Calculated properties

According to HSE06, Ni2PdPt3Sb6 (R-3, no. 148) has a density of states within about 0.4 eV of the Fermi energy of 0.365 states/eV per atom, a largest normal-mode wavenumber at the simulation cell's Brillouin-zone center of 215.6 cm-1 and a formation energy referenced to the P-3m1 phases of NiPtSb2 and PdPtSb2 of 12.80 meV atom⁻¹.

At the r2SCAN level, Ir3PtSn8 (Pm-3m) shows a V/N of 21.7 Å³/atom.

According to r2SCAN, CaFeMnGe2 (I-4m2, no. 119) has a magnetization M of 1.19 μ_B/atom.

According to r2SCAN, CaLaPdZn2 (Imm2) has a lowest optical-branch frequency at the BZ center (negative for an imaginary mode) of 72.57 cm-1.

According to r2SCAN, Mo3Rh2Pt (P-6m2) (on the lattice of Mo3Rh2Ni) has an average nearest-neighbor distance of 2.678 angstrom and an average distance from the Pt site to its 12 nearest neighbors of 2.733 angstrom.

According to PBEsol, La2Ni2O3N (Fmmm) has a V/N of 12.7 Å³/atom.

According to PBEsol, CaMg2Sb2 (P-3m1, no. 164) has a bulk elastic modulus of 43 GPa.

At the HSE06 level, WGe2 (I4/mmm) (+1.5% uniaxial strain along [100]) shows a lowest optical-branch frequency at the BZ center (negative for an imaginary mode) of 161.7 cm-1.

According to PBEsol, beta-HfMo2O8 (C2/c) (+1% biaxial strain in the (001) plane) has a lowest optical-branch frequency at the BZ center (negative for an imaginary mode) of 66.12 cm-1, an average high-frequency dielectric constant of 4.821 and a static refractive index n(0) averaged over directions of 2.196.

At the HSE12s level, InGaAsBi (P3m1, no. 156) (lattice fixed to that of InGaPBi) (remark: without LO-TO splitting) shows a highest-frequency Γ mode without LO–TO splitting of 256 cm-1.

According to PBEsol, half-Heusler LiZnAs (F-43m, no. 216) (at p = 3 GPa) has a lowest optical-branch frequency at the BZ center (negative for an imaginary mode) of 198.4 cm-1 and a linear birefringence (e-ray index minus o-ray index) of 0.000.

At the PBEsol level, Au2Pd2In (C2/m, no. 12) (lattice fixed to that of Au2Cu2In) shows a room-temperature resistivity of 3.6 μΩ·cm.

According to LDA, Al5AsSb4 (Cm, no. 8) has a ΔE_f of -0.24 eV/atom.

According to HSE06, SrMgPdGe2 (I-4m2, no. 119) has a ΔE_f of -0.65 eV/atom.

According to LDA, RbLi2InBrCl5 (P1, no. 1) (remark: doubtful: it includes the strain energy of another functional's geometry) has a formation energy referenced to the R-3 phases of RbLi2InCl6 and RbLi2InBr6 of 0.141 meV atom⁻¹.

According to MACE-MPA-0 (machine-learned potential), TaNiCuAl (F-43m, no. 216) has a lowest optical-branch frequency at the BZ center (negative for an imaginary mode) of 130.2 cm-1.